First-principles data

Compound	Space group	System	Functional	Computed smallest direct gap [eV]
BaSiO₃	Amm2, #38	+2% biaxial strain in the (001) plane, other dimensions held	GGA-PBE	3.251